crystal; space group; functional; result; expt.
monoclinic lithium bismuth manganese oxide Li3BiMnO6; C2; r²SCAN+U shifted to the HSE06 gap; "refractive index in the long-wavelength limit 2.14; ε_inf 4.57; refractive index n (λ = 589 nm) 2.24; optical anisotropy Δn in the long-wavelength limit 0.214; refractive-index anisotropy at 589 nm 0.252; Abbe no. 15"; -
monoclinic C4H5O3F3; C2; r²SCAN+rVV10 shifted to the HSE06 gap; "refractive index in the long-wavelength limit 1.49; ε_inf 2.22; refractive index n (λ = 589 nm) 1.50; optical anisotropy Δn in the long-wavelength limit 0.126; refractive-index anisotropy at 589 nm 0.131; Abbe no. 80"; -
AcIn(PO4)2; P-3; r²SCAN shifted to the HSE06 gap; "refractive index in the long-wavelength limit 1.72; ε_inf 2.94; refractive index n (λ = 589 nm) 1.73; optical anisotropy Δn in the long-wavelength limit 0.033; refractive-index anisotropy at 589 nm 0.035; Abbe no. 68"; -
tetragonal Pa6CCl15; I4mm; r²SCAN+rVV10 shifted to the HSE06 gap; "refractive index in the long-wavelength limit 2.68; ε_inf 7.18; refractive index n (λ = 589 nm) 1.94; optical anisotropy Δn in the long-wavelength limit 0.064; refractive-index anisotropy at 589 nm 0.217; threshold energy for direct absorption of 1 per micrometer 1.15 eV"; -
beta-NpBr3; -; r²SCAN+rVV10 shifted to the HSE06 gap; "refractive index in the long-wavelength limit 2.07; ε_inf 4.30; refractive index n (λ = 589 nm) 2.15; optical anisotropy Δn in the long-wavelength limit 0.146; refractive-index anisotropy at 589 nm 0.191; Abbe no. 18"; -
Ga2O3; R3m; r²SCAN shifted to the HSE06 gap; "refractive index in the long-wavelength limit 1.91; ε_inf 3.66; refractive index n (λ = 589 nm) 1.95; optical anisotropy Δn in the long-wavelength limit 0.058; refractive-index anisotropy at 589 nm 0.053; Abbe no. 37"; "Ga2O3 (C2/m): electronic permittivity = 3.7 (from n squared); Ga2O3 (β, C2/m): refractive index = 1.95 (at 589 nm)"
triclinic NaPO3; P-1; r²SCAN shifted to the HSE06 gap; "refractive index in the long-wavelength limit 1.53; ε_inf 2.33; refractive index n (λ = 589 nm) 1.54; optical anisotropy Δn in the long-wavelength limit 0.034; refractive-index anisotropy at 589 nm 0.035; Abbe no. 83"; NaPO3 (phase not stated): refractive index = 1.51 (at 589 nm, insoluble form, single index listed)
rhombohedral NaCoSeS; R3m; r²SCAN shifted to the HSE06 gap; "refractive index in the long-wavelength limit 3.01; ε_inf 9.05; refractive index n (λ = 589 nm) 3.79; optical anisotropy Δn in the long-wavelength limit 0.547; refractive-index anisotropy at 589 nm 0.892; threshold energy for direct absorption of 1 per micrometer 2.24 eV"; -
monoclinic calcium yttrium silver sulfide CaYAgS3; C2/m; r²SCAN shifted to the HSE06 gap; "refractive index in the long-wavelength limit 2.46; ε_inf 6.04; refractive index n (λ = 589 nm) 2.63; optical anisotropy Δn in the long-wavelength limit 0.040; refractive-index anisotropy at 589 nm 0.058; threshold energy for direct absorption of 1 per micrometer 2.55 eV"; -
tetragonal strontium tin telluride Sr4SnTe5; I4; r²SCAN+rVV10 shifted to the HSE06 gap; "refractive index in the long-wavelength limit 2.68; ε_inf 7.20; refractive index n (λ = 589 nm) 3.39; optical anisotropy Δn in the long-wavelength limit 0.130; refractive-index anisotropy at 589 nm 1.178; threshold energy for direct absorption of 1 per micrometer 2.22 eV"; -
hexagonal LaSF; P6_3/mmc; r²SCAN shifted to the HSE06 gap; "refractive index in the long-wavelength limit 2.08; ε_inf 4.32; refractive index n (λ = 589 nm) 2.16; optical anisotropy Δn in the long-wavelength limit 0.074; refractive-index anisotropy at 589 nm 0.086; Abbe no. 18"; LaSF (tetragonal, PbFCl type, P4/nmm): refractive index = 2.06 (least principal value, immersion)
hexagonal La4MnOSe6; P6_3mc; r²SCAN shifted to the HSE06 gap; "refractive index in the long-wavelength limit 2.65; ε_inf 7.00; refractive index n (λ = 589 nm) 2.84; optical anisotropy Δn in the long-wavelength limit 0.032; refractive-index anisotropy at 589 nm 0.046; Abbe no. 10"; -
tetragonal lithium beryllium hydride Li2BeH4; I-42m; r²SCAN shifted to the HSE06 gap; "refractive index in the long-wavelength limit 1.65; ε_inf 2.72; refractive index n (λ = 589 nm) 1.68; optical anisotropy Δn in the long-wavelength limit 0.022; refractive-index anisotropy at 589 nm 0.025; Abbe no. 31"; -
cubic strontium tungsten nitride Sr3W5N12; Ia-3d; r²SCAN shifted to the HSE06 gap; "refractive index in the long-wavelength limit 3.29; ε_inf 10.8; refractive index n (λ = 589 nm) 4.98; threshold energy for direct absorption of 1 per micrometer 1.90 eV; calculated absorption threshold measured from the band-gap energy 0.21 eV; threshold energy for direct absorption of 10 per micrometer 2.04 eV"; -
C24H26N4O4; P-1; r²SCAN+rVV10 shifted to the HSE06 gap; "refractive index in the long-wavelength limit 1.81; ε_inf 3.29; refractive index n (λ = 589 nm) 1.91; optical anisotropy Δn in the long-wavelength limit 0.556; refractive-index anisotropy at 589 nm 0.742; threshold energy for direct absorption of 1 per micrometer 3.34 eV"; -
C14H12F2N4O4; Cc; r²SCAN+rVV10 shifted to the HSE06 gap; "refractive index in the long-wavelength limit 1.72; ε_inf 2.94; refractive index n (λ = 589 nm) 1.76; optical anisotropy Δn in the long-wavelength limit 0.237; refractive-index anisotropy at 589 nm 0.264; Abbe no. 24"; -
monoclinic rubidium plutonium titanium selenide Rb2Pu2TiSe6; C2/m; r²SCAN+rVV10 shifted to the HSE06 gap; "refractive index in the long-wavelength limit 2.73; ε_inf 7.44; refractive index n (λ = 589 nm) 2.33; optical anisotropy Δn in the long-wavelength limit 0.726; refractive-index anisotropy at 589 nm 0.202; threshold energy for direct absorption of 1 per micrometer 1.26 eV"; -
monoclinic C8H7ClO2S; P2_1/c; r²SCAN+rVV10 shifted to the HSE06 gap; "refractive index in the long-wavelength limit 1.81; ε_inf 3.28; refractive index n (λ = 589 nm) 1.86; optical anisotropy Δn in the long-wavelength limit 0.060; refractive-index anisotropy at 589 nm 0.061; Abbe no. 22"; -
MgMo2O4; Fd-3m; r²SCAN+U shifted to the HSE06 gap; "refractive index in the long-wavelength limit 2.20; ε_inf 4.86; refractive index n (λ = 589 nm) 2.31; threshold energy for direct absorption of 1 per micrometer 2.99 eV; calculated absorption threshold measured from the band-gap energy 0.28 eV; threshold energy for direct absorption of 10 per micrometer 3.53 eV"; -
Bi2ZnF8; C2/m; r²SCAN shifted to the HSE06 gap; "refractive index in the long-wavelength limit 1.70; ε_inf 2.90; refractive index n (λ = 589 nm) 1.73; optical anisotropy Δn in the long-wavelength limit 0.023; refractive-index anisotropy at 589 nm 0.022; Abbe no. 43"; -
monoclinic thallium molybdenum fluoride Tl2MoF5; C2/c; r²SCAN+U shifted to the HSE06 gap; "refractive index in the long-wavelength limit 1.85; ε_inf 3.41; refractive index n (λ = 589 nm) 1.90; optical anisotropy Δn in the long-wavelength limit 0.044; refractive-index anisotropy at 589 nm 0.053; Abbe no. 21"; -
triclinic C15H12N4S; P-1; r²SCAN+rVV10 shifted to the HSE06 gap; "refractive index in the long-wavelength limit 1.83; ε_inf 3.33; refractive index n (λ = 589 nm) 1.89; optical anisotropy Δn in the long-wavelength limit 0.450; refractive-index anisotropy at 589 nm 0.540; Abbe no. 16"; -
tetragonal tantalum cobalt gallium antimonide Ta2Co2GaSb; I-42d; r²SCAN shifted to the HSE06 gap; "refractive index in the long-wavelength limit 4.30; ε_inf 18.5; refractive index n (λ = 589 nm) 5.73; optical anisotropy Δn in the long-wavelength limit 0.005; refractive-index anisotropy at 589 nm 0.027; threshold energy for direct absorption of 1 per micrometer 1.79 eV"; -
AgPd(BF4)2; C2/m; r²SCAN shifted to the HSE06 gap; "refractive index in the long-wavelength limit 1.42; ε_inf 2.01; refractive index n (λ = 589 nm) 1.43; optical anisotropy Δn in the long-wavelength limit 0.014; refractive-index anisotropy at 589 nm 0.014; Abbe no. 88"; -
orthorhombic LiLu(CN2)2; Pbcn; r²SCAN shifted to the HSE06 gap; "refractive index in the long-wavelength limit 1.95; ε_inf 3.81; refractive index n (λ = 589 nm) 2.00; optical anisotropy Δn in the long-wavelength limit 0.658; refractive-index anisotropy at 589 nm 0.715; Abbe no. 29"; -
Tl2PbPo2; R-3m; r²SCAN+rVV10 shifted to the HSE06 gap; "refractive index in the long-wavelength limit 5.07; ε_inf 25.7; refractive index n (λ = 589 nm) 5.73; optical anisotropy Δn in the long-wavelength limit 0.311; refractive-index anisotropy at 589 nm 0.120; threshold energy for direct absorption of 1 per micrometer 1.14 eV"; -
WN2; Fd-3m; r²SCAN shifted to the HSE06 gap; "refractive index in the long-wavelength limit 2.77; ε_inf 7.68; refractive index n (λ = 589 nm) 3.49; threshold energy for direct absorption of 1 per micrometer 1.41 eV; calculated absorption threshold measured from the band-gap energy 0.01 eV; threshold energy for direct absorption of 10 per micrometer 1.83 eV"; -
K3Tl2Br5; C2/m; r²SCAN+rVV10 shifted to the HSE06 gap; "refractive index in the long-wavelength limit 1.84; ε_inf 3.37; refractive index n (λ = 589 nm) 1.89; optical anisotropy Δn in the long-wavelength limit 0.010; refractive-index anisotropy at 589 nm 0.013; Abbe no. 21"; -
CsRb3S2; P-4m2; r²SCAN+rVV10 shifted to the HSE06 gap; "refractive index in the long-wavelength limit 1.80; ε_inf 3.26; refractive index n (λ = 589 nm) 1.88; optical anisotropy Δn in the long-wavelength limit 0.001; refractive-index anisotropy at 589 nm 0.002; Abbe no. 13"; -
monoclinic C7H15NO4; P2_1; r²SCAN+rVV10 shifted to the HSE06 gap; "refractive index in the long-wavelength limit 1.59; ε_inf 2.53; refractive index n (λ = 589 nm) 1.60; optical anisotropy Δn in the long-wavelength limit 0.044; refractive-index anisotropy at 589 nm 0.047; Abbe no. 73"; -
Ag2TiSiO5; P4/nmm; r²SCAN shifted to the HSE06 gap; "refractive index in the long-wavelength limit 1.99; ε_inf 3.96; refractive index n (λ = 589 nm) 2.04; optical anisotropy Δn in the long-wavelength limit 0.127; refractive-index anisotropy at 589 nm 0.138; Abbe no. 27"; -
Ga(SH)S; Pna21; r²SCAN shifted to the HSE06 gap; "refractive index in the long-wavelength limit 2.14; ε_inf 4.57; refractive index n (λ = 589 nm) 2.21; optical anisotropy Δn in the long-wavelength limit 0.055; refractive-index anisotropy at 589 nm 0.042; Abbe no. 20"; -